First-principles data

Au3InSbBi (P21/m) was studied in PET-OMAD-S (machine-learned potential) (remark: doubtful: it relaxed to a cell whose proportions differ from the given one's by over 8%; without LO-TO splitting), where its highest Γ-point phonon frequency equals 152 cm^-1.
Ba4InO (I41/a) was studied in SevenNet-0 (machine-learned potential) (remark: without LO-TO splitting), where its highest Γ-point phonon frequency equals 196 cm^-1.
Within GGA-PBEsol, Ti2PtCuAl2 (P-6m2) (remark: without LO-TO splitting) is found to have a highest Γ-point phonon frequency of 361 cm^-1.
HfZrCN (I-4m2) was studied in PET-OMat-S (machine-learned potential) (remark: without LO-TO splitting), where its highest Γ-point phonon frequency equals 570 cm^-1.
Within PET-OMAD-S (machine-learned potential), Au2SnBi (Pmmn) (remark: without LO-TO splitting) is found to have a highest Γ-point phonon frequency of 166 cm^-1.
Pt8Sn (I4/mmm) was studied in SevenNet-l3i5 (machine-learned potential) (remark: without LO-TO splitting), where its highest Γ-point phonon frequency equals 152 cm^-1.
Within GAM, LaHS2 (P21/m) (remark: without LO-TO splitting) is found to have a highest Γ-point phonon frequency of 2736 cm^-1.
Sc4FeCo3 (I4/mmm) was studied in GGA-PBEsol (remark: without LO-TO splitting), where its highest Γ-point phonon frequency equals 327 cm^-1.
Ni3Ge4 (C2/m) was studied in GGA-PBEsol (remark: without LO-TO splitting), where its highest Γ-point phonon frequency equals 304 cm^-1.
Sc3RhAl3Sn2 (P-62m) was studied in GGA-PBEsol (remark: without LO-TO splitting), where its highest Γ-point phonon frequency equals 367 cm^-1.
Within GGA-PBEsol, Ba2Au6Ge3 (P-62m) (remark: without LO-TO splitting) is found to have a highest Γ-point phonon frequency of 194 cm^-1.
Within MACE-MPA-0 (machine-learned potential), TiNi3 (I4/mmm) (remark: without LO-TO splitting) is found to have a highest Γ-point phonon frequency of 229 cm^-1.
In5P2As3 (C2) was studied in GGA-PBEsol (remark: without LO-TO splitting), where its highest Γ-point phonon frequency equals 315 cm^-1.
BaMgCu2 (R-3m) was studied in SevenNet-l3i5 (machine-learned potential) (remark: without LO-TO splitting), where its highest Γ-point phonon frequency equals 250 cm^-1.
Within PET-MAD-S 1.6 (machine-learned potential), Ca3Mg2Al (P4/mmm) (remark: without LO-TO splitting) is found to have a highest Γ-point phonon frequency of 214 cm^-1.
Within PET-OMat-S (machine-learned potential), YNbSi (P4/nmm) (remark: without LO-TO splitting) is found to have a highest Γ-point phonon frequency of 298 cm^-1.
Sc2Fe3Cu (P63/mmc) was studied in GGA-PBEsol (remark: without LO-TO splitting), where its highest Γ-point phonon frequency equals 296 cm^-1.
Within GGA-PBEsol, Pb2TaRuO6 (R-3) (remark: without LO-TO splitting) is found to have a highest Γ-point phonon frequency of 787 cm^-1.
Y5Cu4Ga (P4/mmm) was studied in GGA-PBEsol (remark: without LO-TO splitting), where its highest Γ-point phonon frequency equals 172 cm^-1.
Zr2Ni2Ag (P4/mbm) was studied in PET-OMat-S (machine-learned potential) (remark: without LO-TO splitting), where its highest Γ-point phonon frequency equals 239 cm^-1.
Within PET-OMat-S (machine-learned potential), VWMoGe6 (Fmm2) (remark: without LO-TO splitting) is found to have a highest Γ-point phonon frequency of 255 cm^-1.
Hf3PdNi2Al3 (P-62m) was studied in PET-OMat-S (machine-learned potential) (remark: without LO-TO splitting), where its highest Γ-point phonon frequency equals 336 cm^-1.
MnTe2S6 (C2/m) was studied in rVV10 (remark: without LO-TO splitting), where its highest Γ-point phonon frequency equals 328 cm^-1.
V7Ru5 (Cmmm) was studied in PET-MAD-S 1.6 (machine-learned potential) (remark: without LO-TO splitting), where its highest Γ-point phonon frequency equals 296 cm^-1.